Simulation summary

At the LDA (VWN) level, ZnCu₂Ge (Fm3̄m) shows a N(E) within ~0.2 eV of EF of 0.318 states/eV per atom and a ⟨vF⟩ of 8.784 10⁵ m/s.
According to MS2, MgZn₂O₃ (I4/mmm) ([001] axis strained uniaxially by -2.25%) has a volume of 10 Å3/atom.
Experimentally, ZnSe (F-43m) has a band gap of 2.7 eV (zincblende, 298 K). According to RPBE, cubic zinc selenide has a calculated energy gap of 1.2 eV.
At the DFT (PBEsol) level, B2 rhodium aluminide (under 4.5 GPa pressure) shows an electron-phonon coupling strength λ of 0.112 and an electron mean free path at 300 K of 59.88 nm.